Simulation summary

ordered Sc$_{0.5}$Al$_{0.5}$N (space group No. 156); HSE06; calculated maximum gap around the Fermi energy: 4.063 eV; calculated energy separation between the highest filled and lowest empty states: 4.063 eV
Zn$_3$TeO$_6$ (space group No. 146); PBEsol (remark: doubtful); calculated maximum gap around the Fermi energy: 1.439 eV